Task: estimate the HSE06 result for the complex formed by N replacing O and Al replacing Si in low quartz (SiO₂) (charge 0, spin 1, about C1 symmetry, nucleus: O with 2 Si at 1.59 to 1.62 Å, 2.68 Å from the atom with the most spin).
Answer: p-projected spin magnetization within the atom's PAW sphere 0.031 electrons

Q: What does HSE06 give for interstitial Au in β-Si3N4 [P63/m] (charge 0, spin 1/2, about C3h symmetry, nucleus: N with 3 Si at 1.75 to 1.77 Å, 2.54 Å from the atom with the most spin, mean of 3 alike)?
A: The p-projected spin magnetization within the atom's PAW sphere is 0.055 electrons.

Task: estimate the HSE06 result for the complex formed by H at an interstitial site and Sn replacing Hf in monoclinic HfO₂ (charge 0, spin 1/2, about C1 symmetry, nucleus: O with 3 Hf at 2.11 to 2.25 Å and 1 Sn at 2.18 Å, 2.18 Å from the atom with the most spin) (remark: this charge is never the stable one).
Answer: p-projected spin magnetization within the atom's PAW sphere 0.028 electrons